First-principles data

formula & system & method & remark & result \\
\hline
a free-standing (111) film of 8 cation layers cut from polar orthorhombic (Pca21) Hf0.5Zr0.5O2 & polar axis c, Hf and Zr in alternate planes, with 1 × (F⁻ added on the positive face and O replaced by F on the negative face) per 45 Å² cell & r²SCAN+rVV10 & not checked against measurements & mean bond length of F bound to 1 cation (at the polarization's positive face) 1.97 Å; mean Bader charge of F bound to 1 cation (at the polarization's positive face) -0.74 e; mean bond distance from O to its 2 nearest-neighbor cations at the surface the polarization points toward 2.00 Å; mean Bader charge of 2-coordinate oxygen at the positively polarised face -1.24 e; mean bond distance from O to its 3 nearest-neighbor cations at the surface the polarization points toward 2.17 Å; mean Bader charge of 3-coordinate oxygen at the positively polarised face -1.33 e \\
isolated TiO$_2$(100) slab of 8 cation layers cleaved from bulk anatase (I41/amd) & 2×1 cell, with 4 × (O replaced by 2 F) on each face per 72 Å² cell & r²SCAN+rVV10 & not checked against measurements & average bond length of surface F bonded to 1 cation 1.74 Å; mean net atomic charge from Bader analysis for surface fluorine bound to 1 cation -0.56 e; mean surface M–(μ_2-F) bond distance 1.98 Å; average Bader charge on surface F atoms bonded to 2 cations -0.70 e; mean surface M–(μ_3-O) bond distance 1.94 Å; average Bader charge on surface O atoms bonded to 3 cations -1.16 e \\